Calculated properties

With DFT (r2SCAN), we obtain for an added bromine atom in amorphous TaN (mean of the per-cell values) (remark: not checked against measurements; a saddle's energy may be too low, if the glass itself settled; a cell of the glass isn't fully settled; the settled glass's own saddles weren't calculated, which makes the barrier unsure; a learned potential made the glass) a ΔZPE of the permeation activation energy, from gas-phase Br$_2$ of 0.02 eV.
With r²SCAN+rVV10, we obtain for the reaction Si-N + CH3OH → Si-OCH3 + H-N of one molecule with one Si-N bond in Si$_{40}$O$_{40}$N$_{18}$C$_{10}$H$_{14}$ model of amorphous SiOCN with 11 at.% hydrogen (at one 1.78 Å bond picked as typical, with the attacked Si bonded to 1 O, 2 N and 1 C, and the leaving N to 3 Si at angles of 109° and 126° to the bond, in the product) (remark: the glass is a bond-switching model; the attacked bond doesn't fully break) a net charge on the attacked Si by Bader partitioning of 3.08 e, an atoms-in-molecules (AIM) net charge of the leaving nitrogen of -2.04 e, a Bader charge on the O atom of the molecule of -1.36 e and a net Bader charge on the transferring H of 0.48 e.
With transition-state theory on ωB97M-V//r²SCAN+rVV10, we obtain for the reaction H(g) + CH3* → CH4(g) (abstraction by a radical) at a surface C atom on otherwise H-terminated diamond (110) surface (with an H-terminated C neighbour, 1.07 nm² supercell) (remark: r2SCAN+rVV10 missed its lab check on barriers) a log10 of the gas-surface reaction rate in s⁻¹ per free site at a reactant gas pressure of 1 Torr and 700 °C of -0.8, a log10 of the gas-surface reaction rate in s⁻¹ per free site at a reactant gas pressure of 1 Torr and 900 °C of 0.3 and a log10 of the gas-surface reaction rate in s⁻¹ per free site at a reactant gas pressure of 1 Torr and 1100 °C of 1.0.
With PBE0-D3(BJ)/SMD//B3LYP-D4, we obtain for the aqueous cleavage of the Si-H bond of Si(OH)-H on an edge of a ten-atom cage cut from silicon and capped with H, as on a (100) face (a cluster model of silicon) by water (helped by NH3) (associative pathway, 3 additional explicit waters, etchant concentration 1 mol/L) (remark: this method missed its lab check; the change with temperature is unreliable; rough, as its top isn't a saddle) a common logarithm of the transition-state theory (TST) rate per bond per second in 1 molar etchant at 80 °C of 0.6.
With hybrid DFT (HSE06), we obtain for F$_\text{i}$–Se$_\text{Si}$ in silicon (ground-state configuration in each charge state) an ε(+1/0) − E$_{VBM}$ at ΔV/V = -1.5% (hydrostatic) of 1.065 eV, an ε(+1/0) − E$_{VBM}$ at ΔV/V = +1.5% (hydrostatic) of 1.100 eV and a CTL (+1/0) from the valence band edge at -1% strain, [110] uniaxial loading, most favourable orientation of 0.999 eV.
Calculations on the reaction 5 MoH2Cp2(g) + 3 SiH3N(CH3)2(g) → Mo5Si3(s) + 10 CpH(g) + 3 CH3NCH2(g) + 6 H2(g) with RPBE//rev-vdW-DF2 (remark: this method missed its lab check, putting depositions too far uphill) yield an electronic reaction energy ΔE$_r$ of -0.11 eV, a free energy change of the reaction at 200 °C, 1 bar of each gas of -8.18 eV, a free energy change of the reaction at 300 °C, 1 bar of each gas of -9.79 eV and a free energy change of the reaction at 400 °C, 1 bar of each gas of -11.38 eV.
With DFT (r2SCAN), we obtain for Mn at the coincidence-site interface joining Ir(111) to TiN(001) (minimum-energy site, areal solute density 1/1.02 nm⁻², commensurate 16:11 surface cells, θ = 4.3°, ε(TiN) = 3.6%, 0.3%) (remark: an idealized interface, with no sites tried inside the TiN) a smallest Mn-N spacing around the Mn solute of 2.24 angstrom, a smallest Mn-Ir spacing around the Mn solute of 2.72 angstrom, a smallest Mn-Ti spacing around the Mn solute of 2.99 angstrom, a Bader charge of solute Mn of 1.03 e, a Hirshfeld spin moment of the Mn solute of 3.77 Bohr magnetons and an atomic volume of the Mn solute (Voronoi) of 14.8 Å³.
With ωB97M-V/SMD//B3LYP-D4 with 12 explicit outer waters and a learned potential's vibrations, we obtain for the aqueous conversion of [Hg(C2HO4)(H2O)5]⁺ (octahedral, singlet, ligand bound by 1 carboxyl O, protonated at carboxyl O) to [Hg(C2HO4)(H2O)3]⁺ (square pyramidal, singlet, ligand bound by 2 carboxyl O, protonated at carboxyl O) (balanced by liquid water; ligand, in any protonation state: oxalate) (remark: not checked against measurements; unsure by about 10 kJ/mol) a ΔG⦵ at 25 °C of 2.0 kJ mol⁻¹.
Calculations on an ordered monolayer of the amine C12H27N (R-NH2 → RNH2*, R = dodecyl) on bare tetragonal SrTiO3(001), SrO-ended (molecules packed at 3.3 per nm², 1 to a cell) with rev-vdW-DF2 yield a N$_{gauche}$ in the tails of 0 per cell, an average number of molecule–surface bonds of 2 per molecule and an average adsorbate–substrate bond length d(N–Sr) of 2.99 angstrom.
With r²SCAN ΔSCF on r²SCAN+rVV10 geometries, we obtain for a surface Hf atom (bonded to 5 O, and to S of the adsorbate; 1.7 Å below the adsorbate-free surface's top heavy atom) beside reacted H2S (split into SH (on Hf) and H (on O)) on HfO$_2$ (amorphous, bare surface) (adsorbed at an areal density of 0.84/nm²) (remark: its lab check passed, but had no case like this; one small patch, and a learned potential made the glass; other products may be lower; less sure for a transition metal in a compound) a Hf 4f7/2 BE shift from the substrate signal of 0.01 eV, a Hf 4f7/2 initial-state shift vs. the substrate line of 0.05 eV and a core-hole screening contribution to the Hf 4f7/2 BE shift relative to the substrate signal of -0.04 eV.
Calculations on Mo(PhMe) adsorbed on Mo(110) precovered with 9.1 O per nm² (1.75 nm² cell) with r²SCAN+rVV10//rev-vdW-DF2 (remark: the same calculation in rev-vdW-DF2 missed its lab check on clean surfaces; an adsorbate's ring lies on the surface, and has nearly left its metal; the clean surface was searched harder than the layer; the clean surface's cell may differ in width; it binds differently on the clean surface) yield an E$_{ads}$ − E$_{ads}$(clean surface), positive if weaker of 0.68 eV.
Calculations on H$_\text{i}$–Sc$_\text{Mg}$ in magnesium oxide (charge +1, spin 1/2, about C3v symmetry, nucleus: O with 1 H at 1.74 Å and 6 Mg at 2.09 to 2.19 Å, 1.74 Å from the atom with the most spin) with PBEsol on HSE06 geometries (remark: this charge is never the stable one) yield a ¹⁷O isotropic hyperfine coupling constant of -91.6 MHz, a ¹⁷O anisotropic HFCC A$_{aniso}$ (A∥ = A$_{iso}$ + 2A_aniso) of -24.4 MHz, a nuclear quadrupole coupling constant of ¹⁷O of -1.76 MHz and a local spin population from Voronoi analysis of 0.154 electrons.
Calculations on an O atom (bonded to 2 In and 2 Zn; 3.71 Å from the defect) at an O vacancy holding one H (charge +1; as H on metal; the missing O was bonded to 2 In and 2 Zn; nearest metals Zn at 2.0 Å, In at 2.2 Å, Zn at 2.3 Å, In at 2.4 Å and In at 2.8 Å) in amorphous indium zinc oxide with an atomic In:Zn ratio of 1:5 with LAK on r²SCAN geometries (remark: such values missed their lab check; a learned potential made the glass) yield a ¹⁷O NMR quadrupolar coupling parameter C_Q of -2.65 MHz.
With LC-ωPBE-D3(BJ)/SMD//B3LYP-D4, we obtain for HCl-induced splitting of YF$_2$(H$_2$O)-OY(OH)$_2$(H$_2$O) (Y$_2$O$_3$ model cluster) at its Y–O bond under aqueous conditions (reactants plus 3 explicit H2O, preformed etchant complex conc. 1 M, incoming group attaches to the metal first) (remark: this method missed its lab check; the change with temperature is unreliable; the metal has fewer neighbors than in many solids, so may react far more easily than its film; the metal may hold too few waters; ωB97M-V's barriers on metals are below measured ones; forms with a further bridge, which can be much lower, were left out) a log₁₀(k$_{TST}$/s⁻¹) per bond (80 °C, [preassociated etchant] = 1 M) of 6.7.
With r²SCAN+rVV10, we obtain for S-covered Ge(100) at 3.1 S atoms/nm², starting from the clean p(2×2) buckled-dimer surface (1.28 nm² surface cell) (remark: a rebuilt layer, which a real surface needn't reach) a q_Ge from Bader analysis before modification, averaged over surface Ge that will bond to 2 added S of 0.07 e, a mean QTAIM (Bader) atomic charge of surface Ge in the modified surface, 2 added S attached of 0.67 e, a mean d(Ge–Ge) of intact back bonds, pre-modification, surface Ge receiving 2 added S of 2.484 angstrom and a mean bond distance from surface Ge carrying 2 added S to its back-bonded Ge neighbors, intact bonds, after modification of 2.447 angstrom.
With r²SCAN with HSE06 band edges + a polaron self-interaction correction, we obtain for Zr on Al's site in Al8SbAs7 (F-43m) (an ordered alloy, on the 16e site with 4 As neighbours at a mean 2.48 Å) (remark: this method missed its lab check on levels) a ZPL energy for hole capture by the 0 charge state of 1.14 eV, an E$_{rel}$ (h⁺ capture at q = 0) of 0.10 eV and an emission FWHM at 300 K for hole capture in charge state 0 of 0.17 eV.
With DFT (r2SCAN), we obtain for N on O's site in amorphous In-Ga-Zn oxide (In:Ga:Zn = 1:2:1) (at an O site originally bonded to Ga at 1.82 Å, Ga at 1.87 Å, In at 2.08 Å) (remark: a learned potential made the glass; not checked against measurements, and a related check on crystals missed; one site in one model; includes a lasting rearrangement of the glass) a (-/+) transition level above the valence band of 0.82 eV.
Calculations on an N atom (bonded to H, C and Si, and to Si of the surface) of intact adsorbed SiH2(NHtBu)2 on TiSi$_2$(001) (Strukturbericht C54, clean surface) (adsorbed at an areal density of 0.64/nm²) with r²SCAN+rVV10 (remark: the thin slab distorts; the surface is metastable, as it has a lower form; at best metastable, as a reacted form is lower) yield a d(N–H) of 1.02 angstrom, a d(N–C) of 1.50 angstrom, a d(N–Si) of 1.84 angstrom, a distance from adsorbate N to the bonded surface Si atom of 2.05 angstrom and a height relative to the topmost heavy atom of the surface before adsorption of 2.2 angstrom.
With r²SCAN ΔSCF on HSE06 geometries, we obtain for an O atom (bonded to 1 P at 1.70 Å and 2 Al at 1.93 to 1.94 Å; bonded to the added P; 0.9 Å into the amorphous Al2O3 from the interface) at P on In's site (charge 0; 0.4 Å into the InP from the interface) in a stack of Al2O3 on In-terminated InP(001) (remark: atoms' shifts narrowly missed their lab check; one small model of the interface; this charge may be bound only by the small cell) a ΔBE (O 1s, same atom, with defect minus without) of 1.30 eV.
With hybrid DFT (HSE06), we obtain for the W$_\text{Hf}$ defect in ordered Hf$_{0.5}$Zr$_{0.5}$O$_2$ (Pc) (polar orthorhombic phase, Hf and Zr in alternate (001) planes, charge +1, spin 1/2, about C1 symmetry, nucleus: Hf with 7 O at 2.02 to 2.26 Å, 3.79 Å from the atom with the most spin) (remark: hardly checked against measurements for such a metal; the isotropic part lacks core polarization) a smallest-magnitude principal value of the ¹⁷⁷Hf hyperfine tensor of 1.58 MHz, a ¹⁷⁷Hf A-tensor eigenvalue of intermediate magnitude of 1.73 MHz and a ¹⁷⁷Hf HFC principal value A$_{ii}$ (greatest in magnitude) of 2.32 MHz.
With rev-vdW-DF2, we obtain for the transition state for diffusion of F into the Al-terminated γ-TiAl(110) surface (indices of the four-atom cell, the most weakly bound atom of an adsorbed layer of 4.4 F atoms/nm² (3 per cell), with the others left on the surface, between its most stable site up to 2.15 Å deep and that 2.15 to 5 Å deep) a height h of F above the top atoms of the bare surface of -1.99 angstrom, a d$_{min}$(F–Al) of 1.83 angstrom, a d$_{min}$(F–Ti) of 2.00 angstrom, a r(F···F) to the closest other F in the layer of 5.43 angstrom and a q$_{Bader}$(F) of -0.98 e.
With r²SCAN+rVV10//rev-vdW-DF2, we obtain for CC(O)CHC(CF$_2$)O adsorbed on Al/Cu-terminated θ-CuAl$_2$(101) (remark: the same calculation in rev-vdW-DF2 missed its lab check) a formation energy (gas-phase reference states: CH$_4$, H$_2$O, HF, H$_2$) of 8.12 eV.
With r²SCAN+rVV10 with PBEsol's Born charges and ε∞, we obtain for rocksalt SrO with 2 Sr replaced by Mg in a supercell of 16 formula units (1 SQS, σ = 0, Cm, a$_{pc}$ ≤ b$_{pc}$ ≤ c$_{pc}$, monodomain, 0 K, clamped lattice) (remark: this method missed its lab check) a lowest principal static dielectric constant of 17.1, an intermediate principal static dielectric constant of 18.2 and a largest principal component of the total (electronic + ionic) static dielectric tensor of 36.7.
With hybrid DFT (HSE06), we obtain for V$_\text{C}$–Sc$_\text{Si}$ in 4H-silicon carbide (4H polytype, charge 0, spin 1/2, on the hexagonal site of C and the quasi-cubic site of Si, about Cs symmetry, nucleus: C with 4 Si at 1.87 to 1.90 Å, 4.9 Å from the atom with the most spin, mean of 2 alike) a principal ¹³C hyperfine coupling constant of smallest magnitude of 16.5 MHz, a ¹³C hyperfine principal value A$_2$ (intermediate in magnitude) of 16.6 MHz, an A(¹³C) principal value (largest in magnitude) of 25.1 MHz and a core spin-polarisation contribution to the ¹³C Fermi contact term of -2.47 MHz.